Simulation summary

At the r2SCAN level, an O atom (bonded to 1 In, 1 Ga and 1 Zn; 2.47 Å from the defect) at interstitial H (charge +1; as a hydroxyl; nearest metals Ga at 2.3 Å, Zn at 2.6 Å, In at 2.6 Å, Zn at 3.1 Å and Zn at 3.4 Å) in amorphous InGaZnO4 of low density (5.24 g/cm³) (remark: such values missed their lab check; a learned potential made the glass) shows an electric quadrupole coupling constant C_Q of the O-17 nucleus of 4.72 MHz and an asymmetry ηQ of the quadrupole coupling tensor of 0.29.